Calculations on actinium nitride (AcN) [P6$_{3}$mc] with HSE06 with spin-orbit coupling yield a density-of-states mass of the n side's electrons of 0.27 mₑ and a calculated excess of its least direct gap over that gap of 0.67 eV.
Calculations on As$_{2}$Be$_{2}$Mg [P$\bar{3}$m1] with r2SCANh, of the electrons alone, at long wavelengths yield a birefringence of 0.017 and a refractive index of 3.015.
With r²SCAN, we obtain for FeCo3Al2 [P-3m1] a bulk modulus of 194 GPa.
Calculations on AlCdCuTe$_{3}$ [Cm] with PBEsol, with HSE06's band energies yield an acoustic phonons' share of the electrons' resistance, to the nearest 5% of 5 %, a momentum relaxation time of electrons of 120 fs, an electron mobility from full matrix elements, along the best axis of 1600 cm²/(V s), a size of the Seebeck coefficient with 10¹⁸ electrons per cm³, by that model of 220 μV/K, an electrons' density-of-states mass on HSE06's bands of 0.14 mₑ and a weighted electron mobility of 71 cm²/(V s).